Computed values

r²SCAN run on ScRu2Ga (space group P4/mmm) finished: D(EF) = 0.78 per eV per atom
r²SCAN run on tetragonal Ni4SrGe2 (space group I4/mcm, no. 140) finished: D(EF) = 0.59 per eV per atom
r²SCAN run on rhombohedral Al6Cu2NiCa3 (space group R-3m, no. 166) finished: D(EF) = 0.33 per eV per atom
r2SCAN+rVV10 run on Tl3PaPu2S6 (space group C2/m) finished: D(EF) = 0.64 per eV per atom
r²SCAN run on cubic Cd2YbGd (space group Fm-3m, no. 225) finished: D(EF) = 0.80 per eV per atom
r²SCAN run on tetragonal Co2TbSi2 (space group I4/mmm, no. 139) finished: D(EF) = 0.44 per eV per atom
r²SCAN run on orthorhombic Pd4Ge (space group Cmmm, no. 65) finished: D(EF) = 0.38 per eV per atom
r²SCAN run on Mn3Pd4Ge (space group I4/mmm) finished: D(EF) = 0.31 per eV per atom
r²SCAN run on rhombohedral Pd8La3Sr (space group R3m, no. 160) finished: D(EF) = 0.45 per eV per atom
r²SCAN run on tetragonal Ru2VMg (space group P4/mmm, no. 123) finished: D(EF) = 0.62 per eV per atom
r²SCAN run on rhombohedral MoV3Zr2 (space group R-3m, no. 166) finished: D(EF) = 1.23 per eV per atom
r²SCAN run on Zr3BP (space group Cmcm) finished: D(EF) = 0.63 per eV per atom
r²SCAN run on orthorhombic Zn2Pr (space group Imma, no. 74) finished: D(EF) = 0.82 per eV per atom
r²SCAN run on tetragonal Pd14ScY (space group P4/mmm, no. 123) finished: D(EF) = 0.82 per eV per atom
r²SCAN run on tetragonal Sn2GaY (space group I4/mmm, no. 139) finished: D(EF) = 0.30 per eV per atom
r2SCAN+U run on tetragonal ThCe4O9 (space group I-4, no. 82) finished: D(EF) = 1.33 per eV per atom
r²SCAN run on Mg3IrAg2 (space group Cmmm) finished: D(EF) = 0.32 per eV per atom
r2SCAN+U run on trigonal MnSrSbO6 (space group P312, no. 149) finished: D(EF) = 0.51 per eV per atom
r²SCAN run on orthorhombic Y3As2S (space group Immm, no. 71) finished: D(EF) = 0.25 per eV per atom
r²SCAN run on orthorhombic Co5Fe2Ge (space group Pbam, no. 55) finished: D(EF) = 0.57 per eV per atom
r²SCAN run on rhombohedral Ga4Pd2RhCa (space group R-3m, no. 166) finished: D(EF) = 0.44 per eV per atom
r²SCAN run on tetragonal Zn2Ir5SiB2 (space group P4/mbm, no. 127) finished: D(EF) = 0.12 per eV per atom
r²SCAN run on orthorhombic La3Ge3Si (space group Imm2, no. 44) finished: D(EF) = 0.50 per eV per atom
r2SCAN+rVV10 run on monoclinic Sn2Ca2As3 (space group C2/m, no. 12) finished: D(EF) = 0.20 per eV per atom
r²SCAN run on trigonal In2Nb3TiC2 (space group P3m1, no. 156) finished: D(EF) = 0.32 per eV per atom
r²SCAN run on hexagonal Al6HfSc2 (space group P6/mmm, no. 191) finished: D(EF) = 0.30 per eV per atom
r²SCAN run on RhPd14Zn (space group Amm2) finished: D(EF) = 1.08 per eV per atom
r²SCAN run on tetragonal AlIr5Ti4 (space group P4/mmm, no. 123) finished: D(EF) = 1.05 per eV per atom
r²SCAN run on cubic Al (space group Pm-3n, no. 223) finished: D(EF) = 0.41 per eV per atom
r²SCAN run on Pd3Pt2Au2 (space group P-1) finished: D(EF) = 1.23 per eV per atom
r²SCAN run on orthorhombic Ga4AgCoSc2 (space group Amm2, no. 38) finished: D(EF) = 0.42 per eV per atom
r2SCAN+rVV10 run on rhombohedral Np3ThCs4Se8 (space group R-3m, no. 166) finished: D(EF) = 0.34 per eV per atom